Compound; Space group; Method; Remark; CBM effective mass [m_e]
tetragonal Ca2 Cs1 P2 Rb1; P4mm, tetragonal; HSE06; -; 0.27
CsKAsH; P3m1; BEEF-vdW; -; 0.25
tetragonal O4 Pt1 Si1; I41md, tetragonal; r2SCAN-L; -; 0.55
CsMg4SbBi2; P4/mmm; LDA; doubtful; 0.27
monoclinic Al4 As1 N1 P2; Cm, monoclinic; r2SCAN; doubtful; 0.20
triclinic Mg1 P1 Sb3 Si2 Zn1; P1, triclinic; PBEsol; -; 0.16
trigonal Cs1 O8 W2 Y1; P-3m1, trigonal; PBEsol; -; 1.13
monoclinic Cd1 Mg1 S2 Se1 Zn1; C2, monoclinic; PBEsol; -; 0.16